DFT results

We ran DD-r2SCANH on K2PbSnAs2 (P3m1) and found that its calculated largest energy gap near the Fermi level is 0.769 eV and its calculated energy gap between occupied and unoccupied states is 0.769 eV.